{"compound": "β-Si3N4(0001) with 6.0 NH2 and 6.0 NH per nm²", "system": "Cl atom (in Cl5H5HfN3Si2; bonded to Si; Cl-Si 2.35 Å) of the adsorbed product of the step Hf-N-H* + Si2Cl6 → Hf-N-Si(SiCl3)Cl2* + HCl (earlier: HfCl4 binds at N-H and loses Cl as HCl, then NH3 replaces the grafted group's Cl with NH2, releasing HCl (three times); SiCl3 = trichlorosilyl), coverage 0.67 per nm²", "method": "r2SCAN+rVV10", "remark": "the product may have lower forms", "height relative to the topmost heavy atom of the surface before adsorption [Å]": 3.6}
{"compound": "bare GaN(10-10)", "system": "C atom (in C5HF6O2; bonded to 3 F and C; C-F 1.31 to 1.47 Å, C-C 1.50 Å) of reacted hexafluoroacetylacetone (enol) (split into C5HF6O2 (on Ga and N) and H (on N)), coverage 1.01 per nm²", "method": "r2SCAN+rVV10", "remark": "other products may be lower", "height relative to the topmost heavy atom of the surface before adsorption [Å]": 3.0}